Crystal & Space group & Case & Theory & Remark & Result \\
\hline
monoclinic ZrO$_2$ & - & substitutional Ti impurity at the Zr site, Δμ$_i$ = 0 for all elements, relative to the elemental phases & rev-vdW-DF2 with HSE06 band edges & not checked against measurements & energy of defect formation with the Fermi level at the gap centre 1.61 eV; ground-state defect charge for E$_F$ − E$_V$ = E$_g$/2 0.00 e \\
zincblende AlSb & - & interstitial N, Δμ$_i$ = 0 for all elements, relative to the elemental phases & rev-vdW-DF2 with HSE06 band edges & a lower state may be missing; not checked against measurements & energy of defect formation with the Fermi level at the gap centre 1.24 eV; ground-state defect charge for E$_F$ − E$_V$ = E$_g$/2 -1 e \\
GeAsSe & Pnna & interstitial H, with the pure elements as reservoirs & r2SCAN+rVV10 with HSE06 band edges & a lower state may be missing; not checked against measurements & energy of defect formation with the Fermi level at the gap centre 0.65 eV; ground-state defect charge for E$_F$ − E$_V$ = E$_g$/2 1 e \\
2H-MoTe$_2$ & P6$_3$/mmc & substitutional H impurity at the Te site, Δμ$_i$ = 0 for all elements, relative to the elemental phases & r2SCAN+rVV10 with HSE06 band edges & not checked against measurements & energy of defect formation with the Fermi level at the gap centre 2.18 eV; ground-state defect charge for E$_F$ − E$_V$ = E$_g$/2 0.00 e \\
A-La$_2$O$_3$ & - & substitutional Ru impurity at the La site, Δμ$_i$ = 0 for all elements, relative to the elemental phases & DFT-HSE06 & a hybrid suits this metal reservoir poorly; not checked against measurements & energy of defect formation with the Fermi level at the gap centre 7.45 eV; ground-state defect charge for E$_F$ − E$_V$ = E$_g$/2 0.00 e; formation energy at the VBM for charge state +3 2.55 eV; formation energy at the VBM for charge state +2 3.36 eV; formation energy at the VBM for charge state 0 7.45 eV; formation energy at the VBM for charge state -1 10.52 eV \\
ferroelectric LiNbO3 & R3c & Cu on Li's site, with the pure elements as reservoirs & DFT-HSE06 & not checked against measurements & energy of defect formation with the Fermi level at the gap centre 2.79 eV; ground-state defect charge for E$_F$ − E$_V$ = E$_g$/2 1 e; formation energy at the VBM for charge state +4 -1.95 eV; formation energy at the VBM for charge state +3 -1.73 eV; formation energy at the VBM for charge state +2 -1.38 eV; formation energy at the VBM for charge state +1 0.17 eV \\
zincblende ZnTe & - & interstitial Si, Δμ$_i$ = 0 for all elements, relative to the elemental phases & DFT-HSE06 & a lower state may be missing; not checked against measurements & energy of defect formation with the Fermi level at the gap centre 4.10 eV; ground-state defect charge for E$_F$ − E$_V$ = E$_g$/2 2 e; formation energy at the VBM for charge state +2 1.78 eV; formation energy at the VBM for charge state 0 4.17 eV \\
HfZrO$_4$ & Cmmm & substitutional Si impurity at the Hf site, Δμ$_i$ = 0 for all elements, relative to the elemental phases & rev-vdW-DF2 with HSE06 band edges & not checked against measurements & energy of defect formation with the Fermi level at the gap centre 3.94 eV; ground-state defect charge for E$_F$ − E$_V$ = E$_g$/2 0.00 e \\
molybdenite (MoS$_2$) & P6$_3$/mmc & substitutional Nb impurity at the Mo site, Δμ$_i$ = 0 for all elements, relative to the elemental phases & DFT-HSE06 & a hybrid suits this metal reservoir poorly; not checked against measurements & energy of defect formation with the Fermi level at the gap centre -1.34 eV; ground-state defect charge for E$_F$ − E$_V$ = E$_g$/2 -1 e; formation energy at the VBM for charge state 0 -0.74 eV; formation energy at the VBM for charge state -1 -0.61 eV \\
zincblende GeSi & - & interstitial Li, Δμ$_i$ = 0 for all elements, relative to the elemental phases & DFT-HSE06 & a lower state may be missing; not checked against measurements & energy of defect formation with the Fermi level at the gap centre 0.11 eV; ground-state defect charge for E$_F$ − E$_V$ = E$_g$/2 1 e; formation energy at the VBM for charge state +1 -0.43 eV \\
YAG (Y3Al5O12) & Ia-3d & Ta on Y's site, with the pure elements as reservoirs & DFT-HSE06 & a hybrid suits this metal reservoir poorly; not checked against measurements & energy of defect formation with the Fermi level at the gap centre 3.30 eV; ground-state defect charge for E$_F$ − E$_V$ = E$_g$/2 2 e; formation energy at the VBM for charge state +2 -3.00 eV; formation energy at the VBM for charge state +1 0.54 eV; formation energy at the VBM for charge state 0 5.54 eV; formation energy at the VBM for charge state -1 11.67 eV \\
rutile GeO2 & P42/mnm & N on O's site, with the pure elements as reservoirs & rev-vdW-DF2 with HSE06 band edges & not checked against measurements & energy of defect formation with the Fermi level at the gap centre 4.49 eV; ground-state defect charge for E$_F$ − E$_V$ = E$_g$/2 0.00 e \\